First-principles data

a-HfO2:OH (6.7 per nm²) with Ru(chd)(CO)2* from the Ru(chd)(CO)3 → Ru(chd)(CO)2* + CO step, reaction Ru(chd)(CO)2* + H2 → Ru(chd)(CO)2(H2) (which leaves the surface), 1.19 nm² supercell by r2SCAN+rVV10 (remark: one patch of a glass that a learned potential made) → d_TS(Ru–H) of the bond formed in the reaction 2.33 Å, d_TS(Ru–O) of the bond cleaved in the reaction 3.21 Å, lower limit on the imaginary-mode wavenumber at the TS 199 cm-1, zero-point energy correction to the transition-state energy relative to the separated reactants 0.06 eV